Calculated properties

parallel-stacked bilayer MoSe$_{2}$ in AbA BcB registry, sites lettered from the bottom, anions in capitals by rev-vdW-DF2 with spin-orbit coupling (remark: not checked against measurements) => ΔE$_{VB}$ at K (two highest valence bands) 60 meV, atom-averaged electrostatic potential of the upper layer minus that of the lower layer -51.8 mV
α-quartz SiO2 (P3221), B on Si's site next to S on O's site, charge 0, C1 symmetry by RPBE at r2SCAN's lattice => interatomic distance d_B–O from the defect B, averaged over 3 adjacent O atoms 1.414 Å
amorphous InGaZnO4, In atom (bonded to 6 O at 2.07 to 2.42 Å), defect-free, quenched sample 1 by r2SCAN (remark: such values missed their lab check, which had only other elements; a learned potential made the glass) => C_Q (e²qQ/h) of ¹¹⁵In 120 MHz, electric field gradient asymmetry parameter 0.46
non-crystalline Al$_{2}$O$_{3}$ with 7.2 surface OH groups per square nanometer, reaction O-H* + Ru(PhEt)(Et-chd) → O-Ru(PhEt)(Et-chd·H)* (Ru(PhEt)(Et-chd) = (1-ethyl-1,4-cyclohexadiene)(ethylbenzene)ruthenium), 1.11 nm² cell by rev-vdW-DF2//r2SCAN+rVV10 (remark: r2SCAN+rVV10 missed its lab check on barriers; a lower path may exist; crowded by its periodic images; one patch of a glass that a learned potential made; the slab has a lower form) => E$_{a}$ from the adsorbed state 1.50 eV, ΔE‡ relative to the separated reactants 0.45 eV
bare Pt(111), one impact of a neutral 4 eV Xe atom, incident at 45° from the normal, on a line that passes 1.72 Å from Pt at the top and 1.99 Å from Pt at the top, slab at 0 K by r2SCAN molecular dynamics (remark: one trajectory, not a mean) => kinetic energy of all atoms neither sputtered nor reflected at the end of the run (491 fs) 0.41 eV, ΔE$_{pot}$ at end of run (491 fs) 0.55 eV, energy dissipated by the damping representing the surrounding solid by the end of the 491 fs run 0.33 eV
Hf$_{2}$Si$_{2}$O$_{5}$N$_{2}$ in the amorphous state, reaction Si-O + H2O → Si-OH + H-O of one molecule with one Si-O bond, at one 1.59 Å bond picked as typical, with the attacked Si bonded to 4 O, and the leaving O to 1 Si and 1 Hf at an angle of 129° to the bond by rev-vdW-DF2 on r2SCAN+rVV10 geometries (remark: the same calculation in r2SCAN+rVV10 missed its lab check on reaction energies; a learned potential made the glass; other bonds change too; the search is unsure in glasses with a metal; the attacked bond doesn't fully break) => reaction energy ΔE referenced to the isolated molecule and the bare glass, negative if favorable 0.15 eV
polar o-HfO$_{2}$ co-doped on the cation sublattice with La (6.25%) and Mo (3.12%), stress-free, one quasi-random Hf29La2MoO64 cell, uniform polarization reversal with oxygen crossing the cation planes, through Pbcm by r2SCAN+rVV10 (remark: not checked against measurements) => polarisation switching barrier 150.6 meV per formula unit, energy of the switched state relative to the initial state, with the dopant sites unchanged 4.4 meV per formula unit, spontaneous polarization P$_{s}$ (half the switched charge along c) 68.0 μC/cm²
zincblende Al$_{0.67}$Sc$_{0.33}$N with 12.5% In cation substitution, stress-free, one quasi-random Al26Sc16In6N48 cell by LDA (remark: not checked against measurements) => a lattice parameter 4.566 Å